Simulation summary

r2SCAN meta-GGA gives Rh<sub>2</sub>MoGa [#123] an unscreened Drude plasma energy of 5.39 eV, an energy of the lowest plasmon mode of 13.16 eV, a solar absorptance at zero transmittance of 38 %, a T<sub>vis</sub> of a 10 nm film of 13 %, a width of the photon-energy range with hyperbolic dispersion of 0.00 eV and an interband ε<sub>2</sub> averaged over 800–2500 nm of 36.